First-principles data

YAgSnS3 in Pnma
functional: HSE
calculated direct band gap: 1.83 eV
calculated energy gap including spin-orbit interaction: 1.80 eV
calculated smallest same-k valence-to-conduction gap with SOC: 1.82 eV

Na3RhH4 in Cmcm
functional: r2SCAN shifted to the HSE06 gap
refractive index in the long-wavelength limit: 2.35
electronic dielectric constant: 5.52
optical anisotropy Δn in the long-wavelength limit: 1.010
birefringence at 589 nm: 0.488
optical absorption edge at 1 μm⁻¹ (direct transitions only): 1.55 eV
calculated absorption threshold measured from the band-gap energy: 0.05 eV

tetragonal Cs₇Cd₃Br₁₃ in I4/mcm
functional: r2SCAN+rVV10
basal-plane hole effective mass: 7.5 m_0
hole effective mass along the c axis: 4.7 m_0

Zr6RuRh in I4/mmm
functional: r²SCAN
G: 49.4 GPa
Young's modulus E: 130 GPa
transverse contraction ratio: 0.32
crystal density: 7.73 g/cm^3
hydrostatic bulk modulus: 121 GPa
universal anisotropic index: 0.20

Ca2Au2Sn3 in C2/m
functional: r²SCAN
volume: 24.8 Å^3/atom

TaW5Mo2 in Pbam
functional: r²SCAN
EFG tensor eigenvalue Vzz for Ta: 5.74 ×10²¹ V/m²
asymmetry parameter η of the Ta EFG tensor: 0.42
abs(CQ) for Ta: 440 MHz
highest ν_NQR(Ta): 92.5 MHz
EFG tensor eigenvalue Vzz for Mo: -0.68 ×10²¹ V/m²
asymmetry parameter η of the Mo EFG tensor: 0.54

rhombohedral Ba₂Mg₁₂Al₅ in R3̄m
functional: r²SCAN
Ba 5p orbital occupancy per atom: 6.0
occupied Ba 5p band center relative to the Fermi level: -13.71 eV
Al 3p orbital occupancy per atom: 3.1
occupied Al 3p band center relative to the Fermi level: -2.73 eV

RaZnO2 in P3121
functional: r2SCAN shifted to the HSE06 gap
optical absorption edge at 1 μm⁻¹ (direct transitions only): 3.44 eV
calculated absorption threshold measured from the band-gap energy: 0.05 eV
optical absorption edge at 10 μm⁻¹ (direct transitions only): 4.36 eV
direct absorption coefficient at 589 nm: 0.00 per μm
η_max of an ideal 0.5 μm thick solar cell (direct transitions only): 1.4 %